Calculated properties

Crystal & Symmetry & Functional & Formation energy [eV/atom] & expt. \\
\hline
Zr$_{2}$BN & Cmcm & r2SCAN+rVV10 & -1.4 & - \\
NbOCl$_{3}$ & Pna2$_{1}$ & r2SCAN & -1.9 & NbOCl3 (P42/mnm): formation enthalpy = -879.5 kJ/mol (298 K) \\
RhTe$_{6}$I$_{3}$ & R$\bar{3}$c & r2SCAN+D4 & -0.2 & - \\
lithium nickel silicide Li$_{2}$Ni$_{2}$Si & I4$_{1}$/amd & r2SCAN & 0.0 & - \\
CdHfF6 & R-3 & r2SCAN & -3.5 & - \\
CuTaO2F2 & Cmcm & r2SCAN+rVV10 & -2.6 & - \\
Lu-Ag-Zn compound LuAg$_{4}$Zn$_{2}$ & I4/mmm & r2SCAN & -0.1 & - \\
K6PdTe2 & P-62m & r2SCAN & -0.8 & - \\
InAlS3 & R3m & r2SCAN+rVV10 & -0.9 & - \\
YSbTe2 & P4/mmm & r2SCAN+D4 & -0.7 & - \\
Ti3In4 & I4/mmm & r2SCAN & -0.2 & - \\
sodium thallium sulfide NaTlS & P4/nmm & r2SCAN+rVV10 & -0.8 & - \\
potassium vanadium oxide K$_{3}$VO$_{4}$ & P2$_{1}$3 & r2SCAN+rVV10 & -2.4 & - \\
CsSbB$_{2}$O$_{6}$ & Pna2$_{1}$ & r2SCAN & -2.2 & - \\
ZnBN & R$\bar{3}$m & r2SCAN+rVV10 & -0.9 & - \\
Sr$_{2}$TiGeO$_{6}$ & Fm$\bar{3}$m & r2SCAN & -3.0 & - \\
cesium scandium oxide CsScO$_{2}$ & P6$_{3}$/mmc & r2SCAN+rVV10 & -2.9 & - \\
Rb-Au compound RbAu & P$\bar{1}$ & r2SCAN & -0.3 & - \\
tantalum niobium carbide TaNbC$_{2}$ & R3m & r2SCAN & -0.6 & - \\
lithium actinium aluminum sulfide LiAc$_{3}$AlS$_{7}$ & P6$_{3}$ & r2SCAN & -2.0 & - \\
rubidium sodium zinc oxide Rb$_{4}$Na$_{2}$Zn$_{2}$O$_{5}$ & C2/m & r2SCAN+rVV10 & -1.5 & - \\
Ti$_{2}$CO & R$\bar{3}$m & r2SCAN+rVV10 & -2.0 & - \\
indium aluminum selenide In$_{3}$AlSe$_{6}$ & P1 & r2SCAN+rVV10 & -0.8 & - \\
thallium mercury fluoride Tl$_{3}$HgF$_{3}$ & Cm & optB86b-vdW & -1.5 & - \\
Ni-Zn compound NiZn & Cmmm & r2SCAN & -0.2 & - \\
CsBr$_{4}$Cl & P2$_{1}$/m & r2SCAN+rVV10 & -0.8 & - \\
nickel beryllium silicide Ni$_{3}$Be$_{2}$Si$_{3}$ & R3m & PBEsol & -0.5 & - \\
radium silicide RaSi & Cmcm & r2SCAN & -0.3 & - \\
Mn$_{4}$SeS$_{3}$ & P4/mmm & r2SCAN+rVV10 & -1.0 & - \\
titanium molybdenum hydride Ti$_{2}$MoH$_{2}$ & I4/mmm & r2SCAN & -0.3 & - \\
La-Ni-Sn compound LaNi$_{4}$Sn & P$\bar{6}$m2 & PBEsol & -0.3 & - \\
Sc2W2AlC2N & P63/mmc & r2SCAN & -0.8 & - \\